Simulation summary

compound, case, theory, remark, result
a-InGaZnO (In:Ga:Zn = 3:1:1), "In atom (bonded to 6 O; 3.16 Å from the defect) at interstitial H (charge +1; as a hydroxyl; nearest metals Ga at 2.4 Å, In at 2.6 Å, Ga at 2.6 Å, In at 2.9 Å and In at 2.9 Å)", LAK on r2SCAN geometries, "such values missed their lab check, which had only other elements; a learned potential made the glass", ¹¹⁵In quadrupolar coupling constant C_Q 160 MHz
"bare NiSi(010), in the setting Pnma, whose b is the shortest axis", "C atom (bonded to H and 2 C, and to Ni of the surface) of intact adsorbed CpH, coverage 0.89 per nm²", r2SCAN ΔSCF on r2SCAN+rVV10 geometries, "its lab check passed, but had no case like this; the thin slab distorts; the surface is metastable, as it has a lower form", "C 1s binding energy (referenced to the Fermi level, calibrated to one measured line) 284.27 eV"
amorphous In2O3 (a-In2O3), "O atom (bonded to 4 In; 2.49 Å from the defect) at an O vacancy (charge +2; the missing O was bonded to 3 In; nearest metals In at 2.2 Å, In at 2.4 Å, In at 2.6 Å, In at 3.0 Å and In at 3.4 Å)", HSE06 on r2SCAN geometries, such values missed their lab check; a learned potential made the glass, ¹⁷O C_Q 2.63 MHz
hexagonal La2O3, "C_La center, spin magnetic moments of 3 and 2 μB in charge states +4 and +3, respectively, metastable in charge state +3", HSE06, it has rearranged away from the named sites; the same atoms are lower as another defect; the spin is unsure; such energies were too low in their lab check, vertical emission energy for radiative electron capture at charge state +4 3.71 eV